Simulation summary

We ran DFT (PBE) on the Si<sub>Ge</sub><sup>0</sup> defect (6-fold site) in SnGe<sub>4</sub>SiN<sub>8</sub> (space group C2/m) (28-atom cell) and found that its mean outward relaxation of the nearest neighbours around the defect is -0.069 Å and its displacement d<sub>max</sub> of the most displaced host atom is 0.076 Å.